Computed values

| Crystal | Method | Work of separation [J/m²] | Shortest distance across [Å] | Interface dipole [eV] |
|---|---|---|---|---|
| P6$_{3}$/mmc SrCuAs(10$\bar{1}$0)/F$\bar{4}$3m InAs(100) | r²SCAN+rVV10 | 1.05 | 2.37 | -0.697 |